Computed values

We ran DFT-HSE06 on the Ca–Li complex (Ca_Hf–Li_i) in monoclinic hafnium oxide (space group P21/c) (charge 0, spin 1/2, about C1 symmetry, nucleus: Ca with 7 O at 2.21 to 2.41 Å and 1 Li at 2.34 Å, part of the defect, 2.36 Å from the atom with the most spin) (remark: this charge is never the stable one; the isotropic part lacks core polarization) and found that its isotropic ⁴³Ca hyperfine coupling a is -2.57 MHz and its axial ⁴³Ca hyperfine coupling b (A∥ = a + 2b) is -1.69 MHz.

We ran r²SCAN on HSE06 geometries on Ca on Ga's site in wurtzite GaN (space group P63mc) (charge +1, spin 1, about Cs symmetry, nucleus: Ca with 4 N at 2.19 to 2.26 Å, part of the defect, 2.26 Å from the atom with the most spin) (remark: the isotropic part lacks core polarization) and found that its isotropic ⁴³Ca hyperfine coupling a is -1.01 MHz and its axial ⁴³Ca hyperfine coupling b (A∥ = a + 2b) is 2.52 MHz.

We ran r²SCAN on HSE06 geometries on the Ca–N complex (Ca_Al–N_O) in α-alumina (space group R-3c) (charge -1, spin 1/2, about C1 symmetry, nucleus: Ca with 5 O at 2.07 to 2.29 Å and 1 N at 2.31 Å, part of the defect, 2.31 Å from the atom with the most spin) (remark: the isotropic part lacks core polarization) and found that its isotropic ⁴³Ca hyperfine coupling a is -16.2 MHz and its axial ⁴³Ca hyperfine coupling b (A∥ = a + 2b) is -4.69 MHz.

We ran DD-PBE0 on HSE06 geometries on Ca on Al's site next to Li on Al's site in wurtzite AlN (space group P63mc) (charge -2, spin 1/2, about Cs symmetry, nucleus: Ca with 5 N at 2.16 to 2.78 Å, part of the defect, 2.16 Å from the atom with the most spin) (remark: the isotropic part lacks core polarization) and found that its isotropic ⁴³Ca hyperfine coupling a is -21.8 MHz and its axial ⁴³Ca hyperfine coupling b (A∥ = a + 2b) is -7.28 MHz.

When Ca on Zr's site next to Cl on O's site in monoclinic ZrO2 (space group P21/c) (charge -2, spin 1/2, on the O site with 3 Zr at a mean 2.09 Å, about C1 symmetry, nucleus: Ca with 6 O at 2.21 to 2.45 Å and 1 Cl at 2.66 Å, part of the defect, 3.63 Å from the atom with the most spin) is calculated with r²SCAN on HSE06 geometries (remark: the isotropic part lacks core polarization), the isotropic ⁴³Ca hyperfine coupling a is 0.14 MHz and the axial ⁴³Ca hyperfine coupling b (A∥ = a + 2b) is 0.05 MHz.